Calculated properties

With ωB97M-V/SMD//B3LYP-D4 with 12 explicit outer waters, we obtain for the reaction [Ba(H2O)9]²⁺ + F⁻ ⇌ [BaF(H2O)7]⁺ + 2 H2O in aqueous solution (remark: this method missed its lab check; the method's mean absolute error on like measurements is 2.5 log units) a log10 of the binding constant at 25 °C of 2.0 and a standard Gibbs energy of reaction at 25 °C of -11.3 kJ/mol.
Calculations on the aqueous equilibrium [Fe(C3H2O4)(H2O)4] + C3H2O4²⁻ ⇌ [Fe(C3H2O4)2(H2O)2]²⁻ + 2 H2O (ligand, in any protonation state: malonate) with ωB97M-V/SMD//B3LYP-D4 with 12 explicit outer waters (remark: this method missed its lab check; the method's mean absolute error on like measurements is 2.5 log units) yield a log10 of the binding constant at 25 °C of 4.5 and a standard Gibbs energy of reaction at 25 °C of -25.7 kJ/mol.
With PBE0-D3(BJ)/SMD//B3LYP-D4 with 12 explicit outer waters, we obtain for the reaction [Pt(C2H8N2)(H2O)2]²⁺ + C2H8N2 ⇌ [Pt(C2H8N2)2]²⁺ + 2 H2O in aqueous solution (ligand, in any protonation state: ethylenediamine) (remark: the same calculation in ωB97M-V/SMD missed its lab check; the method's mean absolute error on like measurements is 3.3 log units; a structure keeps a stray imaginary mode) a log10 of the binding constant at 25 °C of 24.0.
With ωB97M-V/SMD//B3LYP-D4 with no outer waters, we obtain for the aqueous equilibrium [Cr(C3H2O4)(H2O)4]⁺ + C3H2O4²⁻ ⇌ [Cr(C3H2O4)2(H2O)2]⁻ + 2 H2O (ligand, in any protonation state: malonate) (remark: this method missed its lab check; the method's mean absolute error on like measurements is 9.3 log units) a log10 of the binding constant at 25 °C of 20.3 and a standard Gibbs energy of reaction at 25 °C of -116.0 kJ/mol.
Calculations on the addition of one C9H6NO⁻ ligand to [Cu(H2O)4]⁺ in water to form neutral [Cu(C9H6NO)(H2O)] with loss of 3 H2O (ligand, in any protonation state: 8-hydroxyquinolinate) with PBE0-D3(BJ)/SMD//B3LYP-D4 with no outer waters (remark: the same calculation in ωB97M-V/SMD missed its lab check; the method's mean absolute error on like measurements is 10.0 log units) yield a log10 of the binding constant at 25 °C of 15.3.
With PBE0-D3(BJ)/SMD//B3LYP-D4 with 12 explicit outer waters, we obtain for the formation of [Y(H3SiO4)2(H2O)6]⁺ from [Y(H3SiO4)(H2O)7]²⁺ and H3SiO4⁻ with release of H2O in aqueous solution (ligand, in any protonation state: silicate) (remark: the same calculation in ωB97M-V/SMD missed its lab check; the method's mean absolute error on like measurements is 3.3 log units) a log10 of the binding constant at 25 °C of 4.9.
With ωB97M-V/SMD//B3LYP-D4 with no outer waters, we obtain for Br⁻ coordination to aqueous [Fe(H2O)6]²⁺ forming [FeBr(H2O)5]⁺ and releasing H2O (remark: this method missed its lab check; the method's mean absolute error on like measurements is 9.3 log units) a log10 of the binding constant at 25 °C of 6.1 and a standard Gibbs energy of reaction at 25 °C of -34.8 kJ/mol.
Calculations on the aqueous equilibrium [Ca(H2O)9]²⁺ + C2H4O7P2⁴⁻ ⇌ [Ca(C2H4O7P2)(H2O)5]²⁻ + 4 H2O (ligand, in any protonation state: 1-hydroxyethane-1,1-diphosphonate) with LC-ωPBE-D3(BJ)/SMD//B3LYP-D4 with no outer waters (remark: the same calculation in ωB97M-V/SMD missed its lab check; the method's mean absolute error on like measurements is 10.4 log units) yield a log10 of the binding constant at 25 °C of 27.1.